r2SCAN+rVV10 gives the ligand transfer O* + NbCl5 → O-NbCl4* + Cl*, which hands Cl to a top Y atom (originally bonded to 5 O) on bare bixbyite Y2O3(111) (1.94 nm² cell) an interatomic Cl-Y distance in the activated complex (bond made by the reaction) of 2.77 Å, an interatomic Nb-O distance in the activated complex (bond made by the reaction) of 1.78 Å, a r(Nb-Cl) at the TS, bond broken of 3.68 Å and a lower bound on the barrier's imaginary frequency along the reaction coordinate at the transition state of 71 1/cm.